Relaxed structures from a DFT study of these cases:
- a C vacancy with 2 N in place of 2 Si beside it near the interface of SiO2 on the polar faces of 4H-SiC
- a C vacancy near the interface of SiO2 on the polar faces of 4H-SiC

They can include metastable forms and reference structures, such as a clean host or a free molecule. Learned potentials proposed many of the starting structures, and made any amorphous part.

A periodic cell (C90H8N2O63Si118, charge -2), relaxed in r2SCAN:
281
Lattice="11.0972 0 0 -0.4268 11.089 0 -0.8096 0.6209 25.9901" pbc="T T T"
C 4.048 4.636 0.511
C 3.157 7.63 0.636
C 4.927 1.632 0.654
C 0.961 5.303 0.742
C 6.144 6.865 0.713
C 8.262 9.033 0.71
C 10.839 0.116 0.773
C 7.95 1.044 0.751
C 1.874 2.384 0.77
C 10.002 3.054 0.794
C 7.021 3.892 0.791
C 9.172 6.07 0.826
C 0.172 8.291 0.818
C 5.295 9.817 0.793
C 2.308 10.564 0.769
Si 3.616 2.897 1.25
Si 2.743 5.857 1.19
Si 5.726 5.131 1.315
Si 7.021 10.324 1.297
Si 1.448 0.664 1.398
Si 6.587 2.177 1.371
Si 0.593 3.58 1.402
Si 8.726 4.32 1.41
Si 7.841 7.324 1.37
Si 4.865 8.089 1.355
Si 1.884 8.822 1.364
Si 9.971 9.504 1.397
Si 4.026 11.044 1.382
Si 9.621 1.368 1.516
Si -0.236 6.586 1.456
C 2.742 5.85 3.135
C 6.584 2.153 3.25
C 3.611 2.902 3.17
C 5.717 5.115 3.208
C 7.864 7.321 3.247
C 4.865 8.077 3.233
C 1.896 8.81 3.247
C 7.021 10.315 3.209
C 1.458 0.669 3.27
C 9.591 1.389 3.346
C 0.604 3.61 3.271
C 8.723 4.356 3.277
C -0.233 6.572 3.304
C 9.988 9.524 3.272
C 4.026 11.039 3.254
Si 2.326 4.132 3.834
Si 6.159 0.434 3.895
Si 3.175 1.181 3.878
Si 0.202 1.895 3.945
Si 8.285 2.633 3.924
Si 5.302 3.39 3.868
Si 10.43 4.842 3.921
Si 7.429 5.595 3.881
Si 4.441 6.345 3.853
Si 1.486 7.078 3.876
Si 9.571 7.806 3.913
Si 6.58 8.573 3.865
Si 3.596 9.314 3.899
Si 0.608 10.029 3.906
Si 8.713 10.752 3.929
C 2.325 4.139 5.724
C 6.157 0.423 5.779
C 3.176 1.18 5.767
C 0.198 1.893 5.809
C 8.282 2.628 5.795
C 5.307 3.386 5.755
C 10.423 4.845 5.796
C 7.435 5.595 5.764
C 4.449 6.349 5.753
C 1.482 7.083 5.765
C 9.574 7.808 5.785
C 6.579 8.566 5.754
C 3.599 9.319 5.79
C 0.611 10.031 5.792
C 8.707 10.753 5.802
Si 1.484 0.667 6.441
Si 9.573 1.395 6.421
Si 6.568 2.139 6.441
Si 3.597 2.91 6.39
Si 0.633 3.627 6.407
Si 8.704 4.35 6.426
Si 5.729 5.108 6.402
Si 2.751 5.85 6.401
Si -0.229 6.576 6.401
Si 7.854 7.327 6.394
Si 4.875 8.079 6.415
Si 1.899 8.809 6.432
Si 9.998 9.533 6.431
Si 6.993 10.278 6.444
Si 4.028 11.052 6.444
C 3.583 2.934 8.235
C 1.499 0.66 8.321
C 9.582 1.389 8.266
C 6.559 2.113 8.313
C 0.639 3.625 8.272
C 8.701 4.338 8.307
C 5.735 5.11 8.278
C 2.747 5.856 8.283
C -0.224 6.576 8.267
C 7.856 7.331 8.256
C 4.874 8.087 8.305
C 1.904 8.81 8.32
C 10 9.534 8.302
C 6.981 10.275 8.32
C 4.026 11.074 8.336
Si 1.928 2.404 8.949
Si 10.04 3.089 8.883
Si 4.029 4.629 8.92
Si 1.051 5.337 8.929
Si 9.144 6.097 8.859
Si 6.157 6.841 8.923
Si 3.181 7.565 8.947
Si 0.188 8.298 8.928
Si 8.275 9.052 8.939
Si -0.653 11.266 8.939
Si 7.882 0.907 9.004
Si 6.948 3.799 8.952
Si 5.262 9.836 8.997
Si 2.378 10.533 8.992
Si 4.817 1.752 9.058
C 10.1 3.058 10.734
C 9.139 6.06 10.696
C 8.047 0.793 10.78
C 2.043 2.382 10.827
C 4.083 4.626 10.803
C 1.066 5.313 10.829
C 6.168 6.866 10.806
C 3.192 7.525 10.845
C 0.187 8.265 10.809
C 8.27 9.012 10.818
C -0.546 11.239 10.812
C 6.884 3.768 10.854
C 5.145 9.847 10.942
C 2.528 10.467 10.927
Si 8.712 4.262 11.129
Si 4.076 2.803 11.347
Si 1.601 0.668 11.413
Si 9.608 1.372 11.432
Si 5.772 5.131 11.441
Si -0.262 6.514 11.407
Si 7.887 7.282 11.406
Si 1.911 8.754 11.447
Si 10.012 9.539 11.398
Si 6.998 10.339 11.434
Si 0.688 3.564 11.452
Si 2.785 5.79 11.459
Si 4.885 8.064 11.492
N 3.951 10.693 11.577
N 6.109 2.729 11.739
C 8.768 4.345 12.841
C 4.018 10.907 13.145
C 6.583 2.29 13.184
C 1.499 0.655 13.262
C 5.83 5.13 13.322
C -0.274 6.508 13.31
C 7.915 7.269 13.304
C 1.879 8.754 13.314
C 10.023 9.548 13.27
C 7.033 10.285 13.324
C 9.609 1.443 13.437
C 3.657 2.875 13.417
C 0.604 3.6 13.411
C 2.806 5.828 13.367
C 4.927 8.046 13.429
Si 6.164 0.487 13.723
Si 3.209 1.117 13.849
Si 8.345 2.861 13.811
Si 7.655 5.438 13.82
Si 9.612 7.803 13.846
Si 5.362 3.441 13.949
Si 10.223 4.76 13.861
Si 1.431 7.027 13.902
Si 0.628 10.023 13.873
Si 8.736 10.785 13.915
Si 0.256 1.855 13.982
Si 2.312 4.131 13.994
Si 4.561 6.305 13.95
Si 6.672 8.539 13.962
Si 3.564 9.195 14.009
C 8.723 4.379 15.152
H 1.263 7.087 15.349
O 5.978 0.611 15.373
O 3.06 0.891 15.5
O 9.565 7.943 15.484
O 0.678 10.18 15.529
O 5.518 3.644 15.61
O 2.087 4.405 15.644
O 4.755 6.185 15.596
O 7.013 8.568 15.607
O 8.749 10.532 15.559
O 0.521 1.649 15.654
O 3.337 8.931 15.652
Si 8.518 9.019 16.109
Si 1.616 0.508 16.162
H 8.694 4.408 16.238
Si 5.194 4.927 16.525
Si 6.169 0.782 16.96
H 10.42 1.699 17.051
Si 2.425 5.091 17.07
O 2.428 6.71 17.093
Si 3.067 8.206 17.085
O 7.44 1.747 17.239
O 3.909 4.576 17.459
O 5.983 10.399 17.639
O 4.879 1.489 17.672
O 6.289 5.314 17.655
O 8.817 8.984 17.682
O 4.513 8.138 17.802
O 1.308 11.487 17.78
O 10.011 1.524 17.913
O 2.068 9.05 18.054
Si 8.584 2.123 18.316
O 1.504 4.547 18.298
O 8.687 3.747 18.492
Si 5.587 9.089 18.517
O 8.952 6.473 18.657
Si 8.417 7.993 18.882
O 6.806 8.11 18.944
Si 1.507 10.309 18.897
Si 4.578 2.227 19.084
Si 5.891 5.048 19.237
O 3.016 2.599 19.273
O 5.519 3.484 19.386
Si 8.698 5.065 19.436
Si 1.891 3.69 19.626
O 0.092 10.046 19.639
O 8.149 1.421 19.721
H 4.845 5.93 19.746
O 4.959 9.618 19.902
O 7.24 5.242 20.122
O 2.554 10.636 20.119
O 4.994 1.177 20.234
O 0.543 2.97 20.177
O 9.075 8.569 20.234
O 9.814 4.851 20.584
Si 4.105 10.774 20.606
Si -0.994 9.688 20.78
O 2.421 4.648 20.861
Si 8.656 1.153 21.227
Si -0.517 3.585 21.251
O 9.239 10.969 21.274
O 9.515 2.461 21.681
O 1.046 6.691 21.757
O -0.233 9.02 22.052
O 7.346 0.937 22.18
Si 1.641 5.233 22.164
O 4.536 10.67 22.17
O 0.392 4.206 22.467
Si 0.191 7.639 22.755
Si 5.619 11.523 23.041
O 9.962 6.799 23.211
O 2.519 5.478 23.504
O 5.2 1.556 23.813
O 1.142 7.924 24.041
O 8.828 4.465 24.11
O 4.128 3.7 24.24
O 9.746 2.036 24.32
O 5.059 6.001 24.315
O 3.926 8.195 24.28
O 6.663 8.25 24.296
O 2.372 10.125 24.342
O 8.701 10.38 24.344
O 6.158 10.654 24.279
O -0.01 11.253 24.343
O 2.616 1.592 24.378
Si 9.585 5.883 24.486
Si 3.667 5.172 24.619
Si 4.078 2.201 24.761
Si 5.305 7.519 24.841
Si 2.43 8.571 24.781
Si 7.303 9.679 24.849
Si 1.489 11.33 24.922
Si 9.621 11.634 24.903
Si 8.785 3.127 25.061
O 7.429 2.147 25.336
O -0.098 5.677 25.295
O 8.54 6.768 25.364
H 0.981 3.016 25.665
H 6.242 4.499 25.687
H -0.657 8.865 25.713
H 4.457 10.45 25.691

A periodic cell (C90H8N2O63Si118, charge -2), relaxed in r2SCAN:
281
Lattice="11.0972 0 0 -0.4268 11.089 0 -0.8096 0.6209 25.9901" pbc="T T T"
C 4.031 4.65 0.487
C 4.899 1.644 0.628
C 3.138 7.639 0.621
C 7.92 1.055 0.728
C 1.846 2.396 0.741
C 0.937 5.313 0.723
C 6.126 6.875 0.697
C 8.24 9.038 0.701
C 2.279 10.573 0.74
C 10.808 0.121 0.756
C 9.972 3.065 0.779
C 6.996 3.903 0.773
C 9.147 6.076 0.81
C 0.143 8.299 0.791
C 5.267 9.826 0.77
Si 3.589 2.913 1.216
Si 2.72 5.867 1.166
Si 6.557 2.189 1.347
Si 5.704 5.143 1.297
Si 4.843 8.097 1.333
Si 1.856 8.831 1.334
Si 6.994 10.333 1.269
Si 1.416 0.674 1.366
Si 0.566 3.591 1.381
Si 8.697 4.329 1.398
Si -0.263 6.596 1.434
Si 7.819 7.332 1.358
Si 9.945 9.51 1.38
Si 3.996 11.054 1.35
Si 9.589 1.378 1.494
C 3.578 2.922 3.133
C 2.712 5.859 3.11
C 1.412 0.683 3.234
C 6.549 2.168 3.225
C 5.69 5.125 3.191
C 7.836 7.331 3.234
C 4.84 8.083 3.208
C 1.859 8.818 3.212
C 6.992 10.326 3.182
C 3.988 11.053 3.219
C 9.549 1.404 3.323
C 0.571 3.623 3.251
C 8.689 4.367 3.265
C -0.266 6.584 3.282
C 9.956 9.533 3.253
Si 3.126 1.205 3.82
Si 5.266 3.4 3.845
Si 2.293 4.144 3.812
Si 4.41 6.351 3.827
Si 1.454 7.085 3.848
Si 6.552 8.586 3.841
Si 6.127 0.447 3.854
Si 0.156 1.911 3.919
Si 8.246 2.644 3.909
Si 10.397 4.857 3.9
Si 7.397 5.608 3.869
Si 9.541 7.818 3.898
Si 3.561 9.318 3.851
Si 0.575 10.04 3.877
Si 8.684 10.767 3.903
C 6.117 0.436 5.731
C 3.102 1.217 5.685
C 5.263 3.396 5.741
C 2.287 4.152 5.709
C 4.418 6.349 5.724
C 1.449 7.085 5.731
C 6.553 8.584 5.732
C 3.561 9.318 5.726
C 0.131 1.917 5.784
C 8.231 2.643 5.79
C 10.386 4.865 5.772
C 7.401 5.612 5.756
C 9.543 7.823 5.774
C 0.576 10.042 5.761
C 8.682 10.772 5.775
Si 3.943 11.082 6.314
Si 1.421 0.692 6.39
Si 9.516 1.41 6.421
Si 6.512 2.142 6.418
Si 3.55 2.914 6.369
Si 0.588 3.646 6.38
Si 8.674 4.37 6.407
Si 5.698 5.116 6.389
Si 2.72 5.862 6.385
Si -0.258 6.592 6.386
Si 7.825 7.347 6.387
Si 4.842 8.078 6.359
Si 1.868 8.808 6.389
Si 9.969 9.549 6.419
Si 6.974 10.306 6.398
C 3.881 11.114 8.127
C 1.405 0.696 8.249
C 3.535 2.928 8.231
C 0.59 3.651 8.245
C 4.857 8.086 8.241
C 9.494 1.401 8.294
C 6.477 2.121 8.313
C 8.676 4.359 8.287
C 5.714 5.112 8.279
C 2.731 5.869 8.273
C -0.249 6.593 8.254
C 7.832 7.354 8.262
C 1.872 8.794 8.255
C 9.966 9.551 8.296
C 6.952 10.309 8.283
Si 5.144 9.904 8.701
Si 1.851 2.409 8.889
Si 10.004 3.112 8.872
Si 6.951 3.802 8.924
Si 4 4.622 8.899
Si 1.031 5.36 8.914
Si 9.13 6.123 8.856
Si 6.136 6.853 8.916
Si 3.174 7.599 8.93
Si 0.177 8.317 8.927
Si 8.239 9.083 8.936
Si 2.257 10.537 8.919
Si 10.387 11.287 8.932
Si 7.764 0.944 9.006
Si 4.73 1.67 9.027
N 4.934 10.316 10.286
C 10.086 3.104 10.726
C 9.161 6.119 10.702
C 2.172 10.493 10.701
C 1.9 2.391 10.779
C 7.039 3.65 10.822
C 4.067 4.575 10.789
C 1.075 5.34 10.818
C 6.199 6.77 10.814
C 3.234 7.565 10.837
C 0.2 8.274 10.811
C 8.285 9.097 10.841
C -0.71 11.294 10.816
C 7.807 1.098 10.977
Si 8.769 4.337 11.143
Si 3.681 2.768 11.282
C 5.465 9.71 11.27
Si 1.508 0.639 11.382
Si 0.652 3.61 11.448
Si 5.803 5 11.408
Si 2.805 5.821 11.446
Si -0.234 6.556 11.412
Si 7.895 7.313 11.43
Si 1.949 8.857 11.412
Si 10.046 9.553 11.42
Si 9.605 1.453 11.498
N 6.881 2.225 11.559
Si 4.921 7.949 11.623
Si 7.119 10.387 11.667
C 8.822 4.337 12.861
C 6.751 2.169 13.133
C 1.544 0.65 13.255
C 3.69 2.82 13.308
C 5.878 5.045 13.275
C -0.217 6.515 13.315
C 7.963 7.259 13.333
C 1.956 8.767 13.303
C 10.089 9.547 13.297
C 0.64 3.6 13.403
C 2.854 5.813 13.35
C 9.668 1.448 13.469
C 4.995 7.97 13.541
C 7.162 10.269 13.501
C 4.136 10.889 13.619
Si 5.426 3.332 13.819
Si 7.702 5.416 13.825
Si 6.231 0.416 13.914
Si 3.285 1.054 13.902
Si 8.433 2.86 13.889
Si 10.278 4.779 13.875
Si 1.501 7.049 13.893
Si 9.676 7.802 13.869
Si 0.713 10.023 13.879
Si 0.317 1.847 13.996
Si 2.355 4.118 13.965
Si 4.615 6.226 13.97
Si 8.848 10.781 14.024
Si 6.743 8.506 14.058
Si 3.639 9.206 14.075
C 8.787 4.393 15.178
H 1.349 7.067 15.348
O 6.347 0.743 15.522
O 5.58 3.468 15.483
O 9.648 7.922 15.509
O 0.781 10.203 15.533
O 2.997 1.121 15.566
O 2.142 4.373 15.611
O 4.836 6.005 15.597
O 0.467 1.633 15.676
O 7.116 8.548 15.696
O 3.329 8.82 15.691
O 8.913 10.52 15.66
Si 1.623 0.548 16.198
Si 8.631 9.003 16.174
H 8.762 4.43 16.265
Si 5.263 4.707 16.47
Si 6.298 0.84 17.103
H 10.441 1.647 17.089
Si 2.51 4.999 17.06
O 2.557 6.612 17.149
Si 3.103 8.147 17.133
O 7.49 1.875 17.438
O 3.971 4.374 17.401
O 6.37 5.069 17.601
O 4.941 1.504 17.733
O 8.937 8.963 17.742
O 4.562 8.171 17.833
O 6.08 10.437 17.753
O 1.331 11.444 17.809
O 10.081 1.487 17.977
O 2.063 8.967 18.091
O 1.567 4.466 18.276
Si 8.707 2.159 18.436
O 8.887 3.774 18.587
Si 5.65 9.092 18.563
O 9.041 6.492 18.749
Si 8.478 8.004 18.943
O 6.867 8.091 18.941
Si 1.533 10.257 18.914
Si 4.589 2.204 19.154
Si 5.937 4.989 19.196
O 3.016 2.536 19.352
O 5.486 3.478 19.521
Si 8.77 5.088 19.519
Si 1.906 3.662 19.646
H 4.912 5.959 19.571
O 0.12 10.033 19.68
O 8.242 1.454 19.822
O 5.028 9.574 19.969
O 7.266 5.224 20.099
O 2.602 10.572 20.124
O 0.531 3.003 20.209
O 5.025 1.132 20.277
O 9.071 8.614 20.31
Si 4.141 10.726 20.639
O 9.819 4.894 20.732
Si -0.96 9.709 20.834
O 2.437 4.66 20.85
Si 8.714 1.169 21.325
Si -0.489 3.607 21.327
O 9.308 10.997 21.365
O 1.04 6.692 21.747
O 9.558 2.482 21.78
O -0.198 9.031 22.095
O 7.378 0.936 22.238
Si 1.672 5.252 22.158
O 4.559 10.64 22.209
O 0.458 4.206 22.521
Si 0.191 7.627 22.761
Si 5.625 11.529 23.062
O 9.947 6.804 23.2
O 2.558 5.538 23.48
O 5.187 1.574 23.794
O 8.805 4.471 24.089
O 1.135 7.888 24.056
O 4.097 3.71 24.216
O 2.602 1.587 24.348
O 9.723 2.044 24.328
O 5.076 6.004 24.309
O 3.913 8.194 24.269
O 6.649 8.267 24.274
O 2.339 10.116 24.316
O 8.683 10.381 24.332
O 6.141 10.679 24.324
O -0.035 11.265 24.322
Si 9.559 5.888 24.47
Si 3.674 5.189 24.604
Si 4.055 2.21 24.736
Si 5.299 7.528 24.825
Si 2.417 8.567 24.77
Si 7.29 9.684 24.846
Si 1.466 11.33 24.893
Si 9.598 11.637 24.891
Si 8.756 3.139 25.048
O 7.394 2.168 25.316
O -0.127 5.676 25.281
O 8.508 6.767 25.347
H 0.948 3.033 25.637
H 6.224 4.514 25.67
H -0.695 8.872 25.686
H 4.428 10.453 25.668

A periodic cell (C90H8N2O63Si118, charge -1, net moment 1 μB), relaxed in r2SCAN:
281
Lattice="11.0972 0 0 -0.4268 11.089 0 -0.8096 0.6209 25.9901" pbc="T T T"
C 4.052 4.659 0.499
C 4.933 1.655 0.649
C 3.163 7.655 0.627
C 7.955 1.069 0.744
C 0.966 5.328 0.73
C 6.15 6.891 0.703
C 8.27 9.058 0.706
C 10.845 0.142 0.767
C 1.88 2.408 0.759
C 10.006 3.079 0.786
C 7.026 3.918 0.78
C 9.179 6.097 0.816
C 0.18 8.32 0.809
C 5.299 9.843 0.79
C 2.313 10.59 0.762
Si 3.622 2.922 1.234
Si 2.749 5.881 1.173
Si 5.73 5.158 1.296
Si 4.87 8.114 1.342
Si 7.028 10.35 1.283
Si 1.454 0.689 1.387
Si 6.591 2.203 1.357
Si 0.6 3.605 1.385
Si 8.732 4.347 1.394
Si -0.229 6.615 1.439
Si 7.847 7.351 1.357
Si 1.893 8.849 1.353
Si 9.978 9.53 1.386
Si 4.03 11.07 1.372
Si 9.628 1.393 1.504
C 2.749 5.877 3.126
C 6.59 2.18 3.241
C 3.617 2.927 3.161
C 5.724 5.144 3.196
C 7.871 7.351 3.239
C 4.873 8.106 3.228
C 1.906 8.838 3.242
C 7.029 10.342 3.203
C 1.466 0.696 3.265
C 9.598 1.416 3.338
C 0.614 3.636 3.26
C 8.732 4.386 3.264
C -0.222 6.603 3.291
C 9.996 9.552 3.267
C 4.032 11.066 3.25
Si 5.306 3.419 3.847
Si 2.337 4.158 3.819
Si 4.447 6.375 3.837
Si 6.165 0.46 3.879
Si 3.182 1.207 3.868
Si 0.21 1.922 3.931
Si 8.293 2.662 3.902
Si 10.444 4.874 3.894
Si 7.436 5.626 3.861
Si 1.496 7.106 3.862
Si 9.579 7.834 3.898
Si 6.587 8.603 3.855
Si 3.605 9.342 3.891
Si 0.616 10.055 3.895
Si 8.719 10.78 3.916
C 5.309 3.418 5.739
C 2.339 4.165 5.719
C 7.446 5.629 5.747
C 4.458 6.383 5.742
C 6.163 0.453 5.771
C 3.182 1.206 5.768
C 0.205 1.921 5.803
C 8.29 2.661 5.78
C 10.447 4.881 5.765
C 1.496 7.112 5.757
C 9.584 7.836 5.777
C 6.588 8.6 5.756
C 3.61 9.35 5.793
C 0.619 10.057 5.788
C 8.715 10.783 5.797
Si 1.488 0.689 6.428
Si 9.578 1.427 6.4
Si 6.568 2.174 6.402
Si 3.607 2.934 6.381
Si 0.642 3.66 6.381
Si 8.734 4.392 6.377
Si 5.736 5.143 6.37
Si 2.764 5.878 6.388
Si -0.214 6.608 6.384
Si 7.865 7.359 6.383
Si 4.887 8.109 6.411
Si 1.91 8.836 6.423
Si 10.005 9.56 6.418
Si 7.001 10.314 6.432
Si 4.037 11.083 6.44
C 3.589 2.949 8.245
C 8.75 4.391 8.242
C 5.746 5.144 8.248
C 1.495 0.68 8.322
C 9.582 1.422 8.262
C 6.552 2.169 8.278
C 0.647 3.658 8.251
C 2.766 5.879 8.278
C -0.204 6.61 8.256
C 7.866 7.366 8.255
C 4.892 8.116 8.313
C 1.917 8.838 8.318
C 10.004 9.561 8.296
C 6.99 10.324 8.334
C 4.038 11.109 8.353
Si 7.023 3.876 8.832
Si 9.169 6.141 8.845
Si 7.863 0.982 8.926
Si 1.909 2.427 8.913
Si 10.053 3.135 8.859
Si 4.045 4.646 8.903
Si 1.066 5.368 8.917
Si 6.172 6.856 8.917
Si 3.193 7.588 8.944
Si 0.199 8.331 8.922
Si 8.278 9.089 8.931
Si -0.66 11.289 8.925
Si 5.264 9.86 9.009
Si 2.385 10.554 8.996
Si 4.825 1.782 9.079
C 10.109 3.112 10.716
C 7.075 3.678 10.69
C 9.166 6.131 10.693
C 7.825 1.146 10.839
C 1.94 2.393 10.804
C 4.086 4.588 10.798
C 1.081 5.341 10.82
C 6.188 6.784 10.806
C 3.203 7.537 10.841
C 0.186 8.309 10.804
C 8.223 9.126 10.817
C -0.635 11.276 10.806
C 2.511 10.477 10.934
C 5.131 9.86 10.964
N 6.821 2.25 11.114
Si 8.777 4.336 11.136
Si 3.716 2.804 11.315
Si 1.543 0.661 11.42
Si 5.825 4.988 11.42
Si -0.241 6.558 11.408
Si 7.878 7.322 11.411
Si 9.992 9.562 11.415
Si 9.61 1.467 11.485
Si 0.658 3.614 11.461
Si 2.804 5.804 11.46
Si 4.902 8.032 11.504
Si 1.916 8.764 11.457
Si 6.916 10.429 11.49
N 3.944 10.663 11.621
C 8.761 4.295 12.858
C 4.025 10.867 13.197
C 1.495 0.642 13.255
C 3.676 2.828 13.346
C 5.856 5.02 13.304
C -0.266 6.508 13.299
C 7.922 7.255 13.297
C 1.885 8.737 13.318
C 10.024 9.544 13.278
C 0.615 3.601 13.407
C 2.823 5.808 13.358
C 4.943 8.003 13.423
C 7.038 10.272 13.351
C 9.626 1.443 13.451
Si 3.215 1.077 13.844
C 6.701 2.114 13.773
Si 7.676 5.409 13.827
Si 8.358 2.836 13.949
Si 10.225 4.766 13.867
Si 4.592 6.247 13.936
Si 1.441 7.01 13.901
Si 9.617 7.794 13.856
Si 0.634 10.008 13.883
Si 8.742 10.775 13.946
Si 6.171 0.401 13.956
Si 0.268 1.852 13.99
Si 5.407 3.327 14.004
Si 2.327 4.12 13.997
Si 6.681 8.511 13.966
Si 3.572 9.153 14.034
C 8.798 4.43 15.183
H 1.272 7.05 15.346
O 3.044 0.927 15.492
O 9.568 7.933 15.49
O 0.693 10.184 15.529
O 5.35 3.635 15.644
O 2.123 4.381 15.641
O 4.782 6.182 15.58
O 7.008 8.537 15.603
O 8.749 10.501 15.583
O 5.418 11.226 15.562
O 0.516 1.647 15.652
O 3.329 8.867 15.661
Si 8.502 8.985 16.133
Si 1.617 0.514 16.175
H 8.802 4.521 16.265
Si 5.152 4.934 16.556
H 10.383 1.664 17.046
Si 6.134 0.596 17.074
Si 2.392 5.076 17.091
O 2.367 6.696 17.102
Si 3.06 8.171 17.111
O 7.381 1.625 17.229
O 3.881 4.635 17.52
O 4.832 1.347 17.713
O 6.275 5.278 17.669
O 8.741 8.91 17.707
O 4.506 8.066 17.827
O 1.305 11.481 17.785
O 9.961 1.446 17.89
O 6.029 10.306 17.886
O 2.083 9.052 18.063
Si 8.532 2.05 18.29
O 1.468 4.476 18.286
O 8.649 3.677 18.434
O 8.927 6.397 18.645
Si 5.553 8.965 18.656
Si 8.388 7.907 18.917
Si 1.492 10.298 18.907
Si 4.572 2.132 19.105
O 6.778 7.992 19.069
Si 5.889 4.959 19.25
O 3.023 2.555 19.282
O 5.535 3.385 19.342
Si 8.688 4.976 19.407
Si 1.885 3.636 19.624
O 0.06 10.022 19.604
O 8.117 1.387 19.716
H 4.846 5.817 19.8
O 4.838 9.454 20.015
O 7.245 5.134 20.127
O 0.557 2.89 20.186
O 9.101 8.483 20.24
O 2.506 10.623 20.155
O 4.994 1.085 20.258
O 9.824 4.764 20.533
Si 4.059 10.701 20.66
O 2.403 4.619 20.842
Si 10.093 9.646 20.762
Si 8.636 1.107 21.213
Si -0.514 3.519 21.24
O 9.197 10.906 21.248
O 9.517 2.398 21.678
O 1.044 6.67 21.745
O -0.208 9.019 22.034
Si 1.627 5.207 22.146
O 7.329 0.901 22.174
O 4.502 10.641 22.223
O 0.38 4.177 22.451
Si 0.206 7.636 22.738
Si 5.605 11.514 23.047
O 9.969 6.812 23.2
O 2.511 5.454 23.488
O 5.202 1.568 23.806
O 1.161 7.924 24.023
O 8.82 4.492 24.107
O 4.161 3.722 24.244
O 9.751 2.065 24.318
O 5.053 6.03 24.301
O 3.934 8.23 24.273
O 6.674 8.271 24.288
O 2.365 10.147 24.335
O 8.704 10.406 24.339
O 6.155 10.675 24.305
O -0.008 11.281 24.337
O 2.62 1.62 24.374
Si 9.587 5.905 24.475
Si 3.669 5.188 24.599
Si 4.086 2.22 24.752
Si 5.31 7.545 24.826
Si 2.434 8.592 24.766
Si 7.311 9.699 24.843
Si 1.492 11.357 24.911
Si 9.623 11.661 24.892
Si 8.785 3.152 25.052
O 7.432 2.171 25.332
O -0.096 5.692 25.287
O 8.552 6.8 25.356
H 0.987 3.037 25.655
H 6.245 4.522 25.676
H -0.648 8.898 25.703
H 4.459 10.476 25.687
